Q: What does PBEsol give for Ni$_{2}$GeSi in Pmn2$_{1}$ (remark: without LO-TO splitting)?
A: The highest Γ-point phonon frequency is 397 cm^-1.